Within hybrid DFT (HSE06), Nb3Si2 in P4/mbm is found to have a D(E) averaged from about 0.2 eV below to about 0.2 eV above EF of 0.487 states/eV per atom.
HfZrMoZn in P4mm was studied in hybrid DFT (HSE06), where its D(E) averaged from about 0.2 eV below to about 0.2 eV above EF equals 0.737 states/eV per atom and its average electron speed at the Fermi level equals 4.509 10⁵ m/s.
Within WC, a Ru3Ir(100) slab in Pmmn (6.4 Å film) (remark: doubtful) is found to have a D(E) averaged from about 0.2 eV below to about 0.2 eV above EF of 1.330 states/eV per atom.
a Sc4HfAl2(0001) slab in R-3m (14.5 Å film) was studied in MS1, where its D(E) averaged from about 0.2 eV below to about 0.2 eV above EF equals 1.134 states/eV per atom.